Computed values

r²SCAN gives hafnium at the coincidence-lattice interface of copper (111) with the titanium-terminated (111) face of TiN (solute coverage 1 atom per 0.66 nm², 4:3 coincidence cell, 30° rotation, TiN strained -2.4% and -2.4%) (remark: not checked against measurements; an idealized interface, with no sites tried inside the TiN; the conductor would break within itself first) a ΔE_seg (free surface) for a solute moving from a bulk Cu substitutional site onto the TiN fracture surface, negative if bound of 0.96 eV.
r²SCAN predicts that a solute In atom at the (111) pure twist boundary (Σ7 CSL) in fcc Cu (area per solute atom of 1.16 nm²) (remark: not checked against measurements) has a solute segregation energy at the fracture surface, lowest-energy site of both surfaces, relative to a substitutional site in bulk Cu (negative means attraction to the surface) of -1.25 eV.
r²SCAN gives interfacial Sb in the coincidence cell of Cu(111) on Ta-terminated trigonal Ta2N(0001) (solute coverage 1 atom per 0.72 nm², 13:9 coincidence cell, 13.9° rotation, Ta2N strained -1.2% and -1.2%) (remark: not checked against measurements; an idealized interface, with no sites tried inside the Ta2N; the conductor would break within itself first) a free-surface segregation energy of a solute from a substitutional site in bulk Cu to the Cu fracture surface (negative if bound) of -1.95 eV.
r2SCAN+rVV10 predicts that Sn at the coincidence interface of Cu(111) with two sheets of 2H-MoS2 (solute coverage 1 atom per 1.04 nm², 19:12 coincidence cell, 6.6° rotation, MoS2 strained -0.2% and -0.2%) (remark: not checked against measurements; an idealized interface, with no sites tried inside the MoS2) has a free-surface segregation energy of a solute from a substitutional site in bulk Cu to the Cu fracture surface (negative if bound) of -1.55 eV.
r²SCAN predicts that As at the coincidence interface of Cu(111) with bcc Ta(110) (solute coverage 1 atom per 0.78 nm², 14:10 coincidence cell, 10.2° rotation, Ta strained 3.1% and -2.7%) (remark: not checked against measurements; an idealized interface, with no sites tried inside the Ta; the conductor would break within itself first) has a surface segregation energy of the solute at the Ta fracture surface relative to a substitutional site in bulk Cu (negative = favorable) of -2.55 eV.
r²SCAN gives Hf segregant at the Ta-terminated Cu(111)/WC-type TaN(0001) coincidence interface (solute coverage 1 atom per 0.66 nm², 4:3 coincidence cell, 30° rotation, TaN strained -0.6% and -0.6%) (remark: not checked against measurements; an idealized interface, with no sites tried inside the TaN; the host has moments that may be an artifact; the conductor would break within itself first) a ΔE_seg (free surface) for a solute moving from a bulk Cu substitutional site onto the TaN fracture surface, negative if bound of 0.07 eV.